Computed values

crystal & system & method & remark & lower limit of log10 of the uptake rate on oxidised W over that on SiO2 (250 °C) & lower limit of log10 of the uptake rate on oxidised W over that on SiO2 (400 °C) & lower limit of log10 of the uptake rate on oxidised W over that on SiO2 (550 °C) & upper limit of log10 of the uptake rate on oxidised W over that on SiO2 (250 °C) & upper limit of log10 of the uptake rate on oxidised W over that on SiO2 (400 °C) & upper limit of log10 of the uptake rate on oxidised W over that on SiO2 (550 °C) \\
\hline
amorphous WO$_{3}$ surface (4.1 OH nm⁻²) representing the native oxide on W compared with the amorphous SiO$_{2}$ surface (4.1 OH nm⁻²) & initial uptake of MoO2Br2 with no inhibitor, precursor pressure of 10 Pa & transition-state theory on optB88-vdW//r²SCAN+rVV10 (no better than guessing on published processes) & r2SCAN+rVV10 missed its lab check on sticking probabilities; first steps on ideal surfaces, not a film's selectivity; one patch of a glass that a learned potential made; the limits are for a further step that takes 1 s or no time; the slab has a lower form; this approach missed its lab check on selectivity & -1.6 & -1.2 & -1.0 & 4.1 & 3.3 & 2.7 \\